First-principles data

Task: estimate the DFT (LDA) result for Al1 As4 Ga1 In2 in R3m.
Answer: volume per atom 24.9 Å³ per atom